formula  functional  remark  activation barrier from the adsorbed reactant [eV]
dissociation of adsorbed CH₃CH₂C into adsorbed CH₃CHC and an adsorbed H atom on Si-terminated PtSi(011) (axes b < a < c)  RPBE//rev-vdW-DF2  the surface itself rearranges  0.86
CH₂CN* dissociation to CHCN* + H* at the (110) surface of molybdenum  optB88-vdW//rev-vdW-DF2  the same calculation in rev-vdW-DF2 missed its lab check  0.81